DFT results

ThPaAl4 (F-43m) was studied in PBEsol, where its resistivity ρ at 300 K equals 43.1 μΩ-cm. Within r2SCAN, Ru3Lu3GeAs2 (P-62m) is found to have a resistivity ρ at 300 K of 14.3 μΩ-cm.